With r2SCAN with HSE06 band edges, we obtain for interstitial S in defect chalcopyrite ZnGa2S4 [I-4] a transition level ε(+2/+1) measured from the VBM of 0.83 eV, a transition level ε(+2/+1) measured down from the CBM of 2.71 eV, a transition level ε(+1/0) measured from the VBM of 0.87 eV, a transition level ε(+1/0) measured down from the CBM of 2.68 eV, a transition level ε(0/-2) measured from the VBM of 3.26 eV and a transition level ε(0/-2) measured down from the CBM of 0.28 eV. Calculations on substitutional oxygen on the phosphorus site in luzonite-type InGa$_3$P$_4$ with r2SCAN with HSE06 band edges yield a transition level ε(+1/-1) measured from the VBM of 1.10 eV and a transition level ε(+1/-1) measured down from the CBM of 0.94 eV. Calculations on P on Si's site in SrY2Si3O10 [P-1] (site 2i at 0.38 0.76 0.63) with r2SCAN with HSE06 band edges (remark: further charges may be stable) yield a transition level ε(+1/-1) measured from the VBM of 5.24 eV and a transition level ε(+1/-1) measured down from the CBM of 1.58 eV. Calculations on interstitial hydrogen in defect chalcopyrite CdAl$_2$Te$_4$ with hybrid DFT (HSE06) yield a transition level ε(+1/-1) measured from the VBM of 1.29 eV and a transition level ε(+1/-1) measured down from the CBM of 1.28 eV. Calculations on substitutional cerium on the gallium site in GaF$_3$ (gallium trifluoride) [R-3c, no. 167] with r2SCAN with HSE06 band edges yield a transition level ε(+1/0) measured from the VBM of 4.84 eV and a transition level ε(+1/0) measured down from the CBM of 2.91 eV. Calculations on substitutional magnesium on the aluminum site in Al$_2$CS [P-4m2, no. 115] with hybrid DFT (HSE06) yield a transition level ε(0/-1) measured from the VBM of 0.87 eV and a transition level ε(0/-1) measured down from the CBM of 0.31 eV. With DD-RSH-CAM, we obtain for substitutional carbon on the nitrogen site in ThNI (thorium nitride iodide) [P4/nmm, no. 129] (remark: further charges may be stable) a transition level ε(+3/-1) measured from the VBM of 1.85 eV and a transition level ε(+3/-1) measured down from the CBM of 2.44 eV. Calculations on Se on Cl's site in Cs5Nb2S4Cl9 [Immm] (site 8l at 0 0.25 0.13) with DD-RSH-CAM (remark: further charges may be stable) yield a transition level ε(0/-1) measured from the VBM of 2.08 eV and a transition level ε(0/-1) measured down from the CBM of 2.07 eV. With hybrid DFT (HSE06), we obtain for Mg vacancy in BaMg(CO3)2 [R-3] a transition level ε(0/-2) measured from the VBM of 1.15 eV and a transition level ε(0/-2) measured down from the CBM of 5.10 eV. With r2SCAN with HSE06 band edges, we obtain for a calcium vacancy in okayamalite (Ca$_2$SiB$_2$O$_7$) a transition level ε(-1/-2) measured from the VBM of 2.88 eV and a transition level ε(-1/-2) measured down from the CBM of 4.85 eV. Calculations on substitutional fluorine on the oxygen site in In$_3$GaO$_6$ [Ia-3, no. 206] with hybrid DFT (HSE06) (remark: further charges may be stable) yield a transition level ε(+1/0) measured from the VBM of 2.72 eV and a transition level ε(+1/0) measured down from the CBM of 0.02 eV. With hybrid DFT (HSE06), we obtain for substitutional lanthanum on the strontium site in Sr$_2$NbN$_3$ [C2/c, no. 15] (8f site at (0.23, 0.12, 0.42)) a transition level ε(+1/0) measured from the VBM of 2.89 eV, a transition level ε(+1/0) measured down from the CBM of 0.47 eV, a transition level ε(0/-1) measured from the VBM of 3.10 eV and a transition level ε(0/-1) measured down from the CBM of 0.26 eV. With r2SCAN+rVV10 with HSE06 band edges, we obtain for a tellurium-on-silicon antisite in Cu$_2$SiTe$_3$ [Cc, no. 9] (remark: further charges may be stable) a transition level ε(0/-1) measured from the VBM of 0.52 eV and a transition level ε(0/-1) measured down from the CBM of 0.35 eV. With hybrid DFT (HSE06), we obtain for interstitial Se in ZnBe3Se4 [P-43m] a transition level ε(+2/0) measured from the VBM of 0.50 eV, a transition level ε(+2/0) measured down from the CBM of 3.06 eV, a transition level ε(0/-2) measured from the VBM of 3.12 eV and a transition level ε(0/-2) measured down from the CBM of 0.44 eV. With hybrid DFT (HSE06), we obtain for substitutional antimony on the germanium site in chalcopyrite zinc germanium arsenide (remark: further charges may be stable) a transition level ε(+1/0) measured from the VBM of 1.03 eV and a transition level ε(+1/0) measured down from the CBM of 0.00 eV. With r2SCAN with HSE06 band edges, we obtain for an oxygen vacancy in Bi$_2$Si$_3$O$_9$ [P6$_3$/m, no. 176] (6h position, fractional coordinates 0.06, 0.81, 0.25) (remark: further charges may be stable) a transition level ε(+2/0) measured from the VBM of 2.30 eV, a transition level ε(+2/0) measured down from the CBM of 2.78 eV, a transition level ε(0/-1) measured from the VBM of 4.65 eV and a transition level ε(0/-1) measured down from the CBM of 0.44 eV. With r2SCAN with HSE06 band edges, we obtain for interstitial tantalum in T-yttrium tantalate [I4$_1$/a, no. 88] (remark: further charges may be stable) a transition level ε(+1/0) measured from the VBM of 4.70 eV, a transition level ε(+1/0) measured down from the CBM of 1.36 eV, a transition level ε(0/-1) measured from the VBM of 4.94 eV and a transition level ε(0/-1) measured down from the CBM of 1.11 eV. Calculations on Si on Ga's site in InGa7As8 [F-43m] (site 24g at 0.0 0.25 0.25) with hybrid DFT (HSE06) (remark: further charges may be stable) yield a transition level ε(+1/0) measured from the VBM of 1.05 eV and a transition level ε(+1/0) measured down from the CBM of 0.00 eV. With DD-RSH-CAM, we obtain for substitutional silicon on the gallium site in Ga$_2$AlN$_3$ [Imm2, no. 44] a transition level ε(+1/0) measured from the VBM of 4.29 eV and a transition level ε(+1/0) measured down from the CBM of 0.04 eV. Calculations on substitutional arsenic on the sulfur site in MgPSeS$_2$ [C2/m, no. 12] with r2SCAN+rVV10 with HSE06 band edges (remark: further charges may be stable) yield a transition level ε(+1/0) measured from the VBM of 0.67 eV, a transition level ε(+1/0) measured down from the CBM of 2.78 eV, a transition level ε(0/-1) measured from the VBM of 1.69 eV and a transition level ε(0/-1) measured down from the CBM of 1.76 eV. Calculations on Cs on Cd's site in Cs2CdSn3Se8 [P212121] with r2SCAN+rVV10 with HSE06 band edges yield a transition level ε(+1/0) measured from the VBM of 0.84 eV, a transition level ε(+1/0) measured down from the CBM of 1.17 eV, a transition level ε(0/-1) measured from the VBM of 1.03 eV and a transition level ε(0/-1) measured down from the CBM of 0.99 eV. Calculations on a fluorine vacancy in monoclinic sulphur hexafluoride with hybrid DFT (HSE06) yield a transition level ε(+1/0) measured from the VBM of 3.44 eV, a transition level ε(+1/0) measured down from the CBM of 5.75 eV, a transition level ε(0/-1) measured from the VBM of 6.79 eV and a transition level ε(0/-1) measured down from the CBM of 2.40 eV. Calculations on substitutional silicon on the aluminum site in MgAl$_2$Se$_4$ [R-3m, no. 166] with DD-RSH-CAM yield a transition level ε(+1/-1) measured from the VBM of 1.64 eV and a transition level ε(+1/-1) measured down from the CBM of 1.05 eV. Calculations on interstitial H in beta-Mg2P2O7 [C2/m] with hybrid DFT (HSE06) yield a transition level ε(+1/-1) measured from the VBM of 4.46 eV and a transition level ε(+1/-1) measured down from the CBM of 3.03 eV. With r2SCAN+rVV10 with HSE06 band edges, we obtain for N vacancy in C2H4CdN8O2 [P-1] (site 2i at 0.24 0.89 1.0) a transition level ε(+1/0) measured from the VBM of 0.81 eV, a transition level ε(+1/0) measured down from the CBM of 4.03 eV, a transition level ε(0/-1) measured from the VBM of 3.02 eV and a transition level ε(0/-1) measured down from the CBM of 1.83 eV. With DD-RSH-CAM, we obtain for interstitial rubidium in RbDyO$_2$ [R-3m, no. 166] (remark: further charges may be stable; 4f levels left out) a transition level ε(+1/0) measured from the VBM of 6.23 eV and a transition level ε(+1/0) measured down from the CBM of 0.47 eV. Calculations on substitutional titanium on the niobium site in Li$_3$NbO$_4$ (lithium orthoniobate) [I-43m, no. 217] with hybrid DFT (HSE06) (remark: further charges may be stable) yield a transition level ε(+2/+1) measured from the VBM of 0.92 eV, a transition level ε(+2/+1) measured down from the CBM of 4.72 eV, a transition level ε(+1/-1) measured from the VBM of 1.35 eV and a transition level ε(+1/-1) measured down from the CBM of 4.30 eV. Calculations on a fluorine vacancy in BaInGaF$_6$ [P3m1, no. 156] (Wyckoff position 3d (0.51, 0.49, 0.9)) with hybrid DFT (HSE06) yield a transition level ε(+1/-1) measured from the VBM of 2.51 eV and a transition level ε(+1/-1) measured down from the CBM of 2.30 eV. Calculations on interstitial nitrogen in Mg$_3$MoN$_4$ [Pmn2$_1$, no. 31] with DD-RSH-CAM (remark: further charges may be stable) yield a transition level ε(+3/+2) measured from the VBM of 0.43 eV, a transition level ε(+3/+2) measured down from the CBM of 4.68 eV, a transition level ε(+2/+1) measured from the VBM of 1.02 eV, a transition level ε(+2/+1) measured down from the CBM of 4.09 eV, a transition level ε(+1/0) measured from the VBM of 1.92 eV and a transition level ε(+1/0) measured down from the CBM of 3.19 eV. Calculations on a sulfur-on-silicon antisite in SiS$_2$ (silicon disulfide) [P2$_1$/c, no. 14] with r2SCAN+rVV10 with HSE06 band edges yield a transition level ε(+2/+1) measured from the VBM of 0.77 eV, a transition level ε(+2/+1) measured down from the CBM of 3.31 eV, a transition level ε(0/-1) measured from the VBM of 2.56 eV, a transition level ε(0/-1) measured down from the CBM of 1.53 eV, a transition level ε(-1/-2) measured from the VBM of 2.67 eV and a transition level ε(-1/-2) measured down from the CBM of 1.41 eV. Calculations on interstitial H in MgCdZn2Se4 [I-42m] with hybrid DFT (HSE06) yield a transition level ε(+1/-1) measured from the VBM of 1.77 eV and a transition level ε(+1/-1) measured down from the CBM of 0.66 eV. Calculations on a calcium-on-bismuth antisite in CaBi$_6$V$_4$O$_{20}$ [P-1, no. 2] (Wyckoff 2i, at 0.42 0.79 0.07 in direct coordinates) with hybrid DFT (HSE06) yield a transition level ε(+1/-1) measured from the VBM of 0.37 eV and a transition level ε(+1/-1) measured down from the CBM of 3.61 eV.